Calculated properties

At the BEEF-vdW on rev-vdW-DF2 geometries level, an ordered monolayer of the alkyne C8H6 (R-C≡CH → RCC* + ½ H2, R = phenyl) on clean Ru(0001) single-crystal surface (coverage 3.97 molecules nm⁻², 2 per surface cell) (remark: this kind of calculation missed its lab check; such changes were mostly too negative) shows a change in work function on coating of -1.06 eV.

At the LDA level, polar orthorhombic (space group No. 29, Pca2_1) ZrO2 containing V on 12.5% of cation sites and compensating cation-site vacancies on 3.12% of cation sites (cell and ions relaxed to zero stress, single Zr27V4O64 SQS cell, single-domain state, 1 along the long axis, 3 along P measured from the fluorite phase) (remark: not checked against measurements) shows a piezoelectric constant e33 of -1.76 C/m², a piezoelectric constant e31 of -1.49 C/m², a piezoelectric constant e32 of -2.10 C/m², a piezoelectric constant e15 of -0.20 C/m² and a piezoelectric constant e24 of 0.93 C/m².

According to PBEsol ΔSCF on r2SCAN+rVV10 geometries, a surface Y atom (bonded to 3 O and 3 F; 1.0 Å below the surface's top heavy atom; one of 2 alike) of Y2O3(111) (bixbyite, fluorinated, F coverage 9.3 nm⁻²) (remark: its lab check passed, but had no case like this; one of several forms of this termination; its calibration, in a metal, may not carry over; less sure for a transition metal in a compound) has a core-level Y 3d5/2 binding energy (from the vacuum level, calibrated to one measured line) of 162.23 eV.

According to PBEsol ΔSCF on r2SCAN+rVV10 geometries, a Ga atom (bonded to 3 C, and to O of the surface) of intact adsorbed GaMe3 on α-quartz SiO2(0001) with a geminal silanol surface concentration of 9.7 × 10¹⁴ cm⁻² (coverage 0.70 × 10¹⁴ cm⁻²) (remark: not checked against measurements) has a core-level Ga 2p3/2 binding-energy shift (relative to Ga bonded to 3 C in gaseous GaMe3) of -1.21 eV.

At the r2SCAN level, interstitial As (As_i) diffusion in w-aluminum nitride (path: the lowest for long-range travel, charge -1) (remark: not checked against measurements) shows a migration barrier of 1.66 eV.

At the LAK level, orthorhombic LaNi2In [Pmma, #51] (structure optimized with r2SCAN, axes chosen so that c > a > b) shows a ballistic conductance per area (across the (001) plane) of 0.371 ×10¹⁵ S/m², a ballistic conductance per area (across the (100) plane) of 0.462 ×10¹⁵ S/m², a ballistic conductance per area (across the (010) plane) of 0.451 ×10¹⁵ S/m², a ballistic conductance per area (across the (110) plane) of 0.459 ×10¹⁵ S/m², a ballistic conductance per area (across the (101) plane) of 0.415 ×10¹⁵ S/m² and a ballistic conductance per area (across the (011) plane) of 0.457 ×10¹⁵ S/m².

At the r2SCAN level, a Ga atom (bonded to 4 O at 1.78 to 1.93 Å) in low-density a-InGaZnO4 (ρ = 4.75 g/cm³) (quenched sample no. 3, free of defects) (remark: such values missed their lab check; a learned potential made the glass) shows a quadrupole coupling C_Q of ⁷¹Ga of 25.2 MHz and a field-gradient asymmetry η of 0.45.

At the r2SCAN+rVV10//rev-vdW-DF2 level, SiI2 adsorbed on Si/Ti-terminated C54-TiSi2(131) (axes a < b < c) (remark: the same calculation in rev-vdW-DF2 missed its lab check on binding energies; some starts fell apart, so it may be short-lived) shows a harmonic free energy of adsorption at 10 Pa (200 °C) of -1.99 eV, a harmonic free energy of adsorption at 10 Pa (300 °C) of -1.72 eV and a harmonic free energy of adsorption at 10 Pa (400 °C) of -1.46 eV.

According to transition-state theory with Eckart tunneling on PW6B95-D3(BJ)//ωB97X-D3(BJ), the gas-phase ligand exchange TaCl5 + SiH2Cl2 → TaHCl4 + SiHCl3 (remark: not checked against measurements) has a log10 of the rate constant in cm³ molecule⁻¹ s⁻¹ (100 °C, high-pressure limit) of -23.8, a log10 of the rate constant in cm³ molecule⁻¹ s⁻¹ (200 °C, high-pressure limit) of -21.9, a log10 of the rate constant in cm³ molecule⁻¹ s⁻¹ (300 °C, high-pressure limit) of -20.7 and a log10 of the rate constant in cm³ molecule⁻¹ s⁻¹ (400 °C, high-pressure limit) of -19.8.

At the transition-state theory on ωB97M-V//r2SCAN+rVV10 level, the reaction N-H* + HfCp2Cl2 → N-Hf(C5H5)2Cl* + HCl (HfCp2Cl2 = dichlorobis(cyclopentadienyl)hafnium) at a full inhibitor layer of acetic acid (bound by AcOH + NH2* → C2H3O2* + NH3; 4.3 per nm²) on non-crystalline Si3N4 with 4.3 surface NH2 and 4.3 surface NH per square nanometer (A = 1.16 nm², P = 10 Pa) (remark: not checked against measurements; a higher saddle may lie on the way; a spectator ligand has slipped on or left its metal; its edge-sharing tetrahedra may be unusually reactive; one patch of a glass that a learned potential made; the slab has a lower form; with estimated vibrations) shows a log10 of the net rate per site in s⁻¹, ignoring competing reactions (150 °C) of -36.0, a log10 of the net rate per site in s⁻¹, ignoring competing reactions (250 °C) of -29.6 and a log10 of the net rate per site in s⁻¹, ignoring competing reactions (350 °C) of -25.2.

At the TASK level, interstitial hydrogen near the interface between amorphous Al2O3 and the underlying amorphous SiO2 (amorphous Al2O3 layer, 2.5 Å away from interface 2, bonded to 1 oxygen when the charge is +1 and to 2 aluminum when it is -1) (remark: one site in one model; shallow levels aren't counted; its depth differs with its charge) shows a stable charge with the Fermi level at the VBM of amorphous Al2O3 of 1 e and a stable charge with the Fermi level at the CBM of amorphous Al2O3 of -1 e.

At the HSE06 level, o-ScRuSi (remark: not checked against measurements) shows a ballistic conductance per area (across the (111) plane) of 0.591 ×10¹⁵ S/m² and a ballistic conductance per area (mean over all planes) of 0.537 ×10¹⁵ S/m².

At the r2SCAN on r2SCAN+rVV10 geometries level, a W atom (bonded to 6 C, and to Mg of the surface) of intact adsorbed W(CO)6 on clean (100) surface of MgO (coverage 0.71 × 10¹⁴ cm⁻²) shows a Bader charge of W (ground state) of 1.53 e, a Bader charge of W (with the core hole, counting its charge) of 1.25 e and an adsorbate's gain of Bader electrons with the core hole (which overstates the charge transfer) of 0.16.

At the ωB97M-V//ωB97X-D3(BJ) level, the gas-phase reaction Al(CH3CH(CH3)O)(CH3)2 + cyclo[OSiH2OSiH2OSiH2OSiH2] → Al(OSiH2OSiH2OSiH2OSiH2CH3)(CH3CH(CH3)O)(CH3) (second reactant: a molecular model of a siloxane ring of four Si; surface modeled: silica) (remark: not checked against measurements) shows an activation enthalpy at 298 K (from separated reactants, singlet path) of 16.2 kJ/mol.

According to HSE06, a Mg_Sn center in cassiterite (stannic oxide) (ground-state configuration in each charge state) (remark: the supercell may bias an open shell's anisotropy; not checked against measurements) has a slope of the formation energy with tensile biaxial strain in the (001) plane (charge 0) of -68 meV/% and a slope of the formation energy with tensile strain under uniaxial stress along [100] (charge 0) of -14 meV/%.

At the CCSD(T)//ωB97X-D3(BJ) level, the gas-phase dissociative ionization e⁻ + In(OEt) → In⁺ + OEt + 2 e⁻ (remark: not checked against measurements; a structure keeps a stray imaginary mode) shows a thermochemical threshold energy at 0 K of 9.22 eV.